First-principles data

When ordered Ba0.5Ca0.5TiO3 (#123) (in the BaSrTi2O6 lattice) is calculated with DFT-PBEsol, the nearest-neighbor distance averaged over all atoms is 2.111 angstrom and the average nearest-neighbor distance at the 12-coordinate Ca site is 2.736 angstrom.
When ordered In0.25Ga0.25Sc0.5N (#111) (in the InGaAl2N4 lattice) is calculated with DFT-PBE, the C33 is 283.3 GPa and the C44 is 37.44 GPa.